{"compound": "(101)-oriented alpha-cristobalite SiO2 with 4.9 Q3 Si-OH surface sites per nm²", "system": "band of the Hf-N stretch of N bonded to two C and Hf (mixed with the N-C stretch of CH2 bonded to C and N; the 2nd highest in wavenumber of 3 such; one mode per cell) at the reacting site after the step O-H* + Hf(NEtMe)4 → O-Hf(NEtMe)3* + HNEtMe, in-plane cell area of 1.6 nm²", "method": "rev-vdW-DF2", "remark": "the product may have lower forms", "⟨d⟩ of the stretching bonds [Å]": 2.043}